r2SCAN predicts that an O atom (bonded to 4 Zn; 3.37 Å from the defect) at an O vacancy holding one H (charge -1; as H on metal; the missing O was bonded to 2 In and 2 Zn; nearest metals Zn at 2.1 Å, In at 2.2 Å, In at 2.3 Å, Zn at 2.8 Å and Zn at 3.0 Å) in non-crystalline In-Zn oxide of metal composition In:Zn = 1:3 (remark: not checked against measurements; a learned potential made the glass; it may ionize in a larger cell; metals trap two of the electrons, and in HSE06 such forms are almost never as stable as charge +1; without the cell's charged background, about 0.2 eV higher per unit of positive charge; with the core hole its sign may differ) has an initial-state O 1s core-level binding energy shift relative to the O average in the defect-free film of 0.11 eV and an initial-state oxygen 1s core-electron binding energy minus that of the same atom without the defect of 0.12 eV.